Computed values

| Compound | Symmetry | System | Method | Remark | m_e* [m_e] |
|---|---|---|---|---|---|
| Cs4PCl | P-6m2 | - | DFT-PBEsol | - | 0.25 |
| Ce2CdHgO6 | R32 | (11-20) biaxial strain, ε = +1.2% | DFT-PBEsol | - | 2.55 |
| ScCu2AlO4 | P312 | - | DFT-PBE | - | 0.66 |
| ScAlB2N4 | P3m1 | - | DFT (LDA) | - | 1.23 |
| HgZnSe2 | P3m1 | - | mBJ | - | 0.11 |
| HfTiS4 | Pc | - | DFT-PBEsol | - | 0.75 |
| KLiTa2O6 | R3 | under uniaxial strain of +3% in the [0001] direction, other dimensions fixed | DFT-PBE | - | 0.67 |
| AlB3As4 | P-6m2 | - | DFT-r2SCAN | - | 0.32 |
| SnSiS2Se2 | - | 2D form, under an in-plane biaxial strain of +6% | DFT-PBEsol | - | 0.28 |
| AgScO2 | I4_1/amd | - | DFT (LDA) | doubtful: the gap is so narrow that the bands may be inverted | 0.36 |
| Zr3GeO8 | P2/m | - | rev-vdW-DF2 | - | 0.59 |
| Y2ZrSiO7 | Cm | - | r²SCAN+rVV10 | - | 0.51 |
| BaSr3F8 | Pm-3m | - | DFT-PBE | - | 0.52 |
| B3N2P | Cm | -2.4% uniaxial strain along [010] | DFT-PBEsol | - | 0.48 |
| Mg2ZnHgSTe3 | Pmm2 | -1% biaxial strain in the (001) plane | DFT-PBEsol | - | 0.11 |
| ZrWO5 | I4mm | - | DFT-r2SCAN | - | 0.47 |